Ge segregated on the Si site at the C49-TiSi2(021)/Si(110) contact interface, 0.6×10¹⁴/cm²; r2SCAN (remark: the contact is strongly strained; an idealized interface; this method failed its lab check); E_seg (from bulk Si) -0.15 eV; segregation energy from bulk C49-TiSi2 -0.37 eV
Zn in place of Ga or In at the interface of TiN(001) on In0.5Ga0.5As(001), 0.72×10¹⁴ per cm²; r2SCAN (remark: an idealized interface; this method failed its lab check on Si and Ge); E(solute at interface) − E(solute in bulk In0.5Ga0.5As) -0.35 eV